Simulation summary

## HRb3S (P-1)
r2SCAN+rVV10 results
calculated energy band gap: 3.04 eV

## CeYO2I2 (P4mm)
r2SCAN+rVV10 results
distance to the convex hull: 14 meV per atom
cohesion energy: 5.89 eV per atom
ρ: 5.78 g/cc
formation energy with SOC: -2.996 eV per atom